First-principles data

Task: estimate the HSE06 with spin-orbit coupling result for sillenite Bi12GeO20.
Answer: excess of the least direct gap over the band gap by HSE06 with spin-orbit coupling 0.26 eV and narrowing of HSE06's band gap by spin-orbit coupling 0.35 eV

Q: What does HSE06 with spin-orbit coupling give for Nb3SI4Cl3 (space group P3m1)?
A: The excess of the least direct gap over the band gap by HSE06 with spin-orbit coupling is 0.08 eV and the narrowing of HSE06's band gap by spin-orbit coupling is 0.17 eV.

Task: estimate the HSE06 with spin-orbit coupling result for Li2Sn2Se3 (lithium tin selenide) (space group C2/m).
Answer: excess of the least direct gap over the band gap by HSE06 with spin-orbit coupling 0.51 eV and narrowing of HSE06's band gap by spin-orbit coupling 0.04 eV

Task: estimate the HSE06 with spin-orbit coupling result for Ag2CdSnS4 (silver cadmium tin sulfide) (space group Pm).
Answer: excess of the least direct gap over the band gap by HSE06 with spin-orbit coupling 0.00 eV and narrowing of HSE06's band gap by spin-orbit coupling 0.00 eV

Task: estimate the HSE06 with spin-orbit coupling result for KTlZrS3 (potassium thallium zirconium sulfide) (space group P2_1/m).
Answer: excess of the least direct gap over the band gap by HSE06 with spin-orbit coupling 0.08 eV and narrowing of HSE06's band gap by spin-orbit coupling 0.01 eV

Q: What does HSE06 with spin-orbit coupling give for wurtzite-stannite CdCu2SiS4?
A: The excess of the least direct gap over the band gap by HSE06 with spin-orbit coupling is 0.00 eV and the narrowing of HSE06's band gap by spin-orbit coupling is 0.01 eV.

Task: estimate the HSE06 with spin-orbit coupling result for Bi3AsTe6 (space group R3m).
Answer: excess of the least direct gap over the band gap by HSE06 with spin-orbit coupling 0.08 eV and narrowing of HSE06's band gap by spin-orbit coupling 0.58 eV

Q: What does HSE06 with spin-orbit coupling give for Cd2OS (space group I-42d)?
A: The excess of the least direct gap over the band gap by HSE06 with spin-orbit coupling is 0.00 eV and the narrowing of HSE06's band gap by spin-orbit coupling is 0.00 eV.

Q: What does HSE06 with spin-orbit coupling give for CaLaAlO4 (calcium lanthanum aluminum oxide) (space group I4mm)?
A: The excess of the least direct gap over the band gap by HSE06 with spin-orbit coupling is 0.39 eV and the narrowing of HSE06's band gap by spin-orbit coupling is 0.00 eV.

Q: What does HSE06 with spin-orbit coupling give for gahnite (Al2ZnO4)?
A: The excess of the least direct gap over the band gap by HSE06 with spin-orbit coupling is 0.00 eV and the narrowing of HSE06's band gap by spin-orbit coupling is 0.01 eV.

Q: What does HSE06 with spin-orbit coupling give for CdAg2SiTe4 (space group I-4)?
A: The excess of the least direct gap over the band gap by HSE06 with spin-orbit coupling is 0.00 eV and the narrowing of HSE06's band gap by spin-orbit coupling is 0.24 eV.

Q: What does HSE06 with spin-orbit coupling give for vysotskite (PdS) (space group P4_2/m)?
A: The excess of the least direct gap over the band gap by HSE06 with spin-orbit coupling is 0.20 eV and the narrowing of HSE06's band gap by spin-orbit coupling is -0.01 eV.

Q: What does HSE06 with spin-orbit coupling give for PtSe (platinum selenide) (space group P4_2/mmc)?
A: The excess of the least direct gap over the band gap by HSE06 with spin-orbit coupling is 0.12 eV and the narrowing of HSE06's band gap by spin-orbit coupling is -0.15 eV.

Q: What does HSE06 with spin-orbit coupling give for NaTlS3 (sodium thallium sulfide) (space group Cm)?
A: The excess of the least direct gap over the band gap by HSE06 with spin-orbit coupling is 0.13 eV and the narrowing of HSE06's band gap by spin-orbit coupling is 0.21 eV.

Q: What does HSE06 with spin-orbit coupling give for In2SnSe4 (indium tin selenide) (space group C2/m)?
A: The excess of the least direct gap over the band gap by HSE06 with spin-orbit coupling is 0.69 eV and the narrowing of HSE06's band gap by spin-orbit coupling is 0.02 eV.

Q: What does HSE06 with spin-orbit coupling give for Sr9Sn3O2 (space group P-3m1)?
A: The excess of the least direct gap over the band gap by HSE06 with spin-orbit coupling is 0.00 eV and the narrowing of HSE06's band gap by spin-orbit coupling is 0.12 eV.

Task: estimate the HSE06 with spin-orbit coupling result for Bi4As2S3 (space group P-3m1).
Answer: excess of the least direct gap over the band gap by HSE06 with spin-orbit coupling 0.20 eV and narrowing of HSE06's band gap by spin-orbit coupling 0.82 eV

Task: estimate the HSE06 with spin-orbit coupling result for wurtzstannite HgCu2GeS4.
Answer: excess of the least direct gap over the band gap by HSE06 with spin-orbit coupling 0.00 eV and narrowing of HSE06's band gap by spin-orbit coupling 0.01 eV

Task: estimate the HSE06 with spin-orbit coupling result for Ag2HfTe3 (silver hafnium telluride) (space group C2/m).
Answer: excess of the least direct gap over the band gap by HSE06 with spin-orbit coupling 0.21 eV and narrowing of HSE06's band gap by spin-orbit coupling 0.16 eV

Task: estimate the HSE06 with spin-orbit coupling result for ordered Ge0.5Si0.5S2 (space group I-4).
Answer: excess of the least direct gap over the band gap by HSE06 with spin-orbit coupling 0.34 eV and narrowing of HSE06's band gap by spin-orbit coupling 0.01 eV

Q: What does HSE06 with spin-orbit coupling give for ordered ZnTe0.25Se0.75 (space group P-43m)?
A: The excess of the least direct gap over the band gap by HSE06 with spin-orbit coupling is 0.00 eV and the narrowing of HSE06's band gap by spin-orbit coupling is 0.20 eV.

Task: estimate the HSE06 with spin-orbit coupling result for Ca2MgBi2 (space group Cmc21).
Answer: excess of the least direct gap over the band gap by HSE06 with spin-orbit coupling 0.32 eV and narrowing of HSE06's band gap by spin-orbit coupling 0.53 eV

Task: estimate the HSE06 with spin-orbit coupling result for Tl2ZnSnS4 (thallium zinc tin sulfide) (space group I-42m).
Answer: excess of the least direct gap over the band gap by HSE06 with spin-orbit coupling 0.00 eV and narrowing of HSE06's band gap by spin-orbit coupling 0.21 eV

Task: estimate the HSE06 with spin-orbit coupling result for AgZnGaSe3 (space group Cm).
Answer: excess of the least direct gap over the band gap by HSE06 with spin-orbit coupling 0.01 eV and narrowing of HSE06's band gap by spin-orbit coupling 0.00 eV